DFT (r2SCAN) run on F-43m InAs containing 5.6×10²⁰ cm⁻³ of C_As defects (3.12% of As sites), host at its undoped r2SCAN+rVV10 lattice constants, with regularly spaced neutral dopants (remark: the same calculation in HSE06 missed its lab check) finished: spin-orbit-induced change in the Drude effective mass of the dopant-free host with the same number of holes in rigid bands = 24 %
ωB97X-D3(BJ) run on gaseous AlMe(PH3)⁻, doublet, anion of: methyl(phosphine)aluminium (remark: more diffuse functions might bind the anion more; the ion is at best metastable) finished: r(Al-C) = 2.075 Å, r(Al-P) = 2.485 Å, ∠C–Al–P = 89 deg
r²SCAN+rVV10//rev-vdW-DF2 run on surface reaction AlHI_ads → AlI_ads + H_ads on IrAl(110), Al/Ir termination (remark: this method puts whole depositions too far uphill; a bond is so stretched that an adsorbate may be little more than its pieces) finished: ΔE of reaction with adsorbates at infinite separation = -0.11 eV
DFT-PBEsol run on monoclinic zirconia, vacancy on the O sublattice complexed with substitutional C on the O site, lowest-energy state along the hop path (remark: not checked against measurements) finished: lowest principal elastic dipole moment at charge 0 (positive sign: defect expands the lattice) = 2.8 eV, intermediate eigenvalue of the elastic dipole tensor in charge state 0 (positive for lattice expansion) = 5.3 eV, P1 in the 0 charge state (elastic dipole principal values ordered P1 ≥ P2 ≥ P3, positive for dilatation of the crystal) = 8.1 eV
ωB97M-V//PBE0-D3(BJ) run on the gas-phase reaction AlH2(iBu) → AlH2 + iBu (remark: not checked against measurements) finished: bond dissociation enthalpy, ΔH_298 = 334.9 kJ/mol, reaction Gibbs free energy at 298 K and 1 bar = 284 kJ/mol, reaction Gibbs free energy at 500 K and 1 bar = 248 kJ/mol, reaction Gibbs free energy at 700 K and 1 bar = 212 kJ/mol
r²SCAN+rVV10 run on bare MgO(100), etch step NF3(g) → F (on 1 Mg) + NF2 (on 3 Mg and 1 O) (NF3 breaking its N-F bond), 1.41 nm² cell (remark: charges from the smooth valence density) finished: QTAIM charge of the reacting Mg atom in the transition state = 1.69 e, QTAIM charge of the reacting O atom in the transition state = -1.32 e, QTAIM charge of the reacting N atom in the transition state = 0.72 e, QTAIM charge of the reacting F atom in the transition state = -0.58 e
DFT (r2SCAN) run on amorphous phase of In-Ga-Zn-O with 1:1:4 cation stoichiometry, In atom (bonded to 5 O; 3.80 Å from the defect) at an O vacancy (charge +2; the missing O was bonded to 2 In and 2 Zn; nearest metals Zn at 2.4 Å, In at 2.4 Å, In at 2.4 Å, Zn at 2.9 Å and Zn at 3.4 Å) (remark: not checked against measurements; a learned potential made the glass; without the cell's charged background, about 0.2 eV higher per unit of positive charge; with the core hole its sign may differ) finished: In 1s BE shift (initial state only) vs. mean In BE of the defect-free film = 0.28 eV, In 1s binding energy shift without final-state effects, relative to the same atom in the absence of the defect = 0.16 eV
r²SCAN+rVV10//rev-vdW-DF2 run on AlH2F adsorbed on the Al-terminated Al3Ta(110) surface (remark: the same calculation in rev-vdW-DF2 missed its lab check) finished: adsorption energy E_ads (negative = bound) = -2.33 eV, formation energy E_f with respect to solid aluminum and gaseous HF and H2 = -2.65 eV
DFT-PBEsol run on wurtzite GaN with Ca on 25% of the cation sites and Ti on 25% of the cation sites, stress-free, one quasi-random Ga24Ca12Ti12N48 cell, single domain (remark: the same calculation in r2SCAN+rVV10 missed its lab check) finished: 33 component of the piezoelectric strain tensor d = 16.1 pm/V, 31 component of the piezoelectric strain tensor d = -6.5 pm/V, 15 component of the piezoelectric strain tensor d = -4.4 pm/V, d33,f with in-plane substrate clamping, along c = 8.39 pm/V
rev-vdW-DF2 run on SiCl3N(C(CH3)(NCH3))(CH3) adsorbed on a silicon-terminated NiSi2(111) slab (remark: this method missed its lab check; a lower, chelated state may have been missed) finished: adsorption energy E_ads (negative = bound) = -0.58 eV, E_f vs. CH4(g), NH3(g), SiH4(g), HCl(g) and H2(g) = 0.88 eV
scalar-relativistic MP2 run on Ru–Os pair (neutral atoms, isolated), lowest electronic state found, relative to the separated-atom limit (remark: not checked against measurements; less sure, as one determinant describes the pair poorly) finished: E_int at R = 0.4 Å = 7588.4 eV
ωB97M-V//ωB97X-D3(BJ) run on gaseous SiHClI, name: chloroiodosilyl radical (remark: not checked against measurements) finished: ionization energy without geometry relaxation = 8.44 eV, vertical electron affinity (VEA) = 1.75 eV, EA_ad = 2.68 eV, negative-ion vertical detachment energy = 3.27 eV
LAK + Landauer transport run on Ni on the Si site at the (110) twin boundary in MnP-type NiSi, solute coverage 1.47 atoms/nm² (remark: the same calculation in r2SCAN missed its lab check on pure metals' clean boundaries; may not be converged) finished: change in specific resistance relative to the clean grain boundary = 0.15 fΩ m², RA product = 1.34 fΩ m², mean electron reflectivity = 44.5 %, Landauer–Büttiker conductance per unit area = 0.3327 ×10¹⁵ S/m²
DFT (r2SCAN) run on IGZO (InGaZnO4) (P2/m, monoclinic), interstitial H complexed with substitutional Sn on the Ga site, cation-ordered structure, total magnetic moment 1 μB for q = +1 and 0 μB for q = 0, metastable configuration at q = +1 (remark: one charge is never the lowest (negative U); the pair isn't bound at some charges; the carrier changes its orbital on the way; from an extrapolated curve; such barriers missed their lab check, and real ones can be far lower) finished: classical barrier to hole trapping by the defect in charge state 0, from configuration-coordinate curves = 0.06 eV
HSE06 on r²SCAN geometries run on amorphous phase of In-Ga-Zn-O with 3:1:2 cation stoichiometry, O atom (bonded to 1 In and 2 Ga; 2.74 Å from the defect) at an O vacancy holding two H (charge +2; as one H on metal and a hydroxyl; the missing O was bonded to 2 In and 1 Ga; nearest metals Ga at 1.8 Å, In at 2.2 Å, In at 2.4 Å, Ga at 3.4 Å and Zn at 3.5 Å) (remark: such values missed their lab check; a learned potential made the glass) finished: ¹⁷O C_Q = 4.65 MHz
ωB97M-V//r²SCAN+rVV10 run on amorphous HfO2 with 6.7 OH/nm², reaction O-H* + Hf(NMe2)4 → O-Hf(NMe2)3* + HNMe2 (Hf(NMe2)4 = tetrakis(dimethylamido)hafnium) at a full inhibitor layer of butylphosphonic acid (bound by BuPO3H2 + OH* → PC4H10O3* + H2O; 3.3 per nm²), less one molecule per cell,, lateral cell area: 1.19 nm² (remark: not checked against measurements; one patch of a glass that a learned potential made) finished: ETS − E(separated reactants) = -1.07 eV, surface reaction barrier starting from the adsorbed state = 0.01 eV, change in transition-state energy on inhibition, inhibited minus uninhibited, most favourable site on each surface = 1.06 eV